Calculated properties

Within r2SCAN meta-GGA, Zr2SiGeO8 (#8) is found to have a mean distance from the Si site to its 6 nearest neighbours of 1.924 Å.
Within DFT (PBE), Hf2ZrSiO8 (P2) is found to have a mean distance from the Si site to its 6 nearest neighbours of 1.848 Å.
Within DFT (PBE), ordered Sn0.25Si0.75O2 (#12) is found to have a mean distance from the Si site to its 6 nearest neighbours of 1.824 Å.
Within DFT (PBE), HfSi3O8 (#3) is found to have a mean distance from the Si site to its 6 nearest neighbours of 1.828 Å.
Within DFT (PBEsol), Si3GeO8 (Cm) is found to have a mean distance from the Si site to its 6 nearest neighbours of 1.792 Å.
Within DFT (PBEsol), Ge4WSiO8 (P2/m) is found to have a mean distance from the Si site to its 6 nearest neighbours of 1.814 Å.